With r2SCAN+rVV10, we obtain for a neutral Bi atom on P's site in H-covered InP(001)-2×2 (one H on each dimer, 1.39 nm² cell) a mean length of the Bi atom's bonds to the host (in the top atomic layer (a covered site)) of 2.83 Å, a mean length of the Bi atom's bonds to the host (in the top atomic layer (a threefold site next to one anion)) of 2.83 Å, a mean Bi–host bond length d_avg at a site in the third atomic layer of 2.85 angstrom, a mean length of the Bi atom's bonds to the host (in the fifth atomic layer) of 2.80 Å, a mean length of the Bi atom's bonds to the host (in the seventh atomic layer) of 2.81 Å and a mean length of the Bi atom's bonds to the host (in the ninth atomic layer) of 2.79 Å. Calculations on a neutral Bi atom on As's site in c(4×4)β reconstruction of clean GaAs(001) (1.28 nm² supercell) with r2SCAN+rVV10 yield a mean bond distance from Bi in the top atomic layer to neighbouring host atoms of 2.78 angstrom, a mean length of the Bi atom's bonds to the host (in the second atomic layer (a fourfold site next to two anions)) of 2.75 Å, a mean length of the Bi atom's bonds to the host (in the second atomic layer (a threefold site next to one anion)) of 2.75 Å, a mean length of the Bi atom's bonds to the host (in the fourth atomic layer) of 2.68 Å, a mean Bi-host bond distance (Bi in the 6th atomic layer) of 2.64 angstrom and a mean length of the Bi atom's bonds to the host (in the eighth atomic layer) of 2.64 Å.